{"compound": "WPt3", "space_group": "P63/mmc", "system": "(0001) surface, 9.2 Å film", "method": "DFT (LDA)", "E_vac − E_F [eV]": 5.53}
{"compound": "YAu₂In", "space_group": "P6₃/mmc, #194", "system": "(101̄0) facet, 12.2 Å film", "method": "SOGGA", "E_vac − E_F [eV]": 3.71}
{"compound": "CoNi₂", "space_group": "P3̄m1, #164", "system": "(0001) facet, 12.0 Å film", "method": "DFT-r2SCAN", "E_vac − E_F [eV]": 4.72}
{"compound": "Bi₃SbTe₂", "space_group": "C2/c, #15", "system": "(010) facet, 13.9 Å film", "method": "DFT-r2SCAN", "E_vac − E_F [eV]": 3.74}
{"compound": "LiFePb2O6", "space_group": "C2/c", "system": "(001) surface, 8.5 Å film", "method": "DFT-PBEsol", "remark": "not the ground state", "E_vac − E_F [eV]": 5.35}
{"compound": "Rh₂Sn", "space_group": "Pnma, #62", "system": "(110) facet, 10.0 Å film", "method": "HSE12", "E_vac − E_F [eV]": 4.28}
{"compound": "Pt₅Ni₄", "space_group": "I4/mmm, #139", "system": "(110) facet, 11.3 Å film", "method": "DFT-r2SCAN", "E_vac − E_F [eV]": 5.35}
{"compound": "Au₆Ag₅Sn", "system": "film with its surfaces parallel to the (010) planes, about 9 Å thick ({11-20} on the underlying hexagonal axes)", "method": "DFT (LDA)", "E_vac − E_F [eV]": 4.85}